DFT results

Task: estimate the r2SCAN result for substitutional In on an Hf site near the amorphous HfO2/amorphous In3GaZn2O8 interface (distance to interface 1 = 2.1 Å, in a-HfO2, O coordination number 8) (remark: one site in one model; involves a charge at which the stack's own anions bond to each other; the same calculation in HSE06 missed its lab check).
Answer: transition level above valence band of amorphous In3GaZn2O8 (+1/-1) 0.04 eV

Q: What does HSE06 give for interstitial O near the a-Al2O3/a-In3GaZn2O8 interface (5.6 Å deep in the a-Al2O3 layer measured from interface 1, with bonds to 1 Al and 1 O when charged 0, and to 3 Al when charged -2) (remark: one site in one model; a metastable level; the defect moves or rebonds away from this site; its depth differs with its charge; this method missed its lab check)?
A: The transition level above valence band of amorphous In3GaZn2O8 (0/-1) is 2.18 eV, the transition level below conduction band of amorphous In3GaZn2O8 (0/-1) is 0.08 eV, the transition level above valence band of amorphous Al2O3 (0/-1) is 2.29 eV, the transition level below conduction band of amorphous Al2O3 (0/-1) is 3.15 eV, the transition level above valence band of amorphous In3GaZn2O8 (-1/-2) is 1.92 eV and the transition level below conduction band of amorphous In3GaZn2O8 (-1/-2) is 0.34 eV.